First-principles data

At the GGA-PBEsol level, Cs2LaYO4 in P2/m, #10 shows a volume per atom of 19 Å³ per atom.
At the r2SCAN meta-GGA level, YZr3N4 in P6_3/mmc, #194 shows a volume per atom of 13 Å³ per atom.
According to SevenNet-0+D3(BJ) (machine-learned potential), In2ScAlO6 in C2/m has a volume per atom of 11 Å³ per atom.
At the OFR2 level, Rb2AgRhCl6 in Fm-3m, #225 shows a volume per atom of 24 Å³ per atom.
According to GGA-PBEsol, MoRh3Al2 in P4/mmm, #123 has a volume per atom of 13 Å³ per atom.
According to GGA-PBEsol, KLiAuAs in R3m, #160 has a volume per atom of 25 Å³ per atom.
According to r2SCAN meta-GGA, V8Ta in I4/mmm, #139 has a volume per atom of 14 Å³ per atom.
According to BEEF-vdW, PtCu3Al6 in P3m1, #156 (+1.2% (0001) biaxial strain) has a volume per atom of 16 Å³ per atom.
At the MACE-MPA-0 (machine-learned potential) level, GdRu2Si2 in I4/mmm, #139 shows a volume per atom of 17 Å³ per atom.
According to r2SCAN+rVV10+SOC, YScCS in P6_3mc, #186 has a volume per atom of 17 Å³ per atom.
According to SevenNet-l3i5 (machine-learned potential), Ti2Rh in I4/mmm, #139 (-3% [001] uniaxial strain) has a volume per atom of 15 Å³ per atom.
At the GGA-PBEsol level, Ba2PrRuO6 in P4/mmm, #123 (+3% [100] uniaxial strain) (remark: doubtful: the run may have ended in a false, metastable or unconverged electronic or spin state) shows a volume per atom of 15 Å³ per atom.